At the MACE-MPA-0 (machine-learned potential) level, hafnium molybdenum nitride (HfMoN<sub>2</sub>) (space group P3m1, no. 156) shows an energy of formation of -0.8 eV per atom.